Calculated properties

With DFT (PBEsol), we obtain for tetragonal Y₃Ru₂Ni in P4/mmm, No. 123 (remark: without LO-TO splitting) an ω_max(Γ) of 216 cm⁻¹.
Calculations on trigonal AgAuPdSn in P3m1, No. 156 with DFT (PBEsol) (remark: without LO-TO splitting) yield an ω_max(Γ) of 199 cm⁻¹.
Calculations on tetragonal TiVCrMn in P4mm, No. 99 with SevenNet-0 (machine-learned potential) (remark: without LO-TO splitting) yield an ω_max(Γ) of 252 cm⁻¹.
With DFT (PBEsol), we obtain for monoclinic Tl₅BiSe₄ in C2/m, No. 12 (remark: without LO-TO splitting) an ω_max(Γ) of 147 cm⁻¹.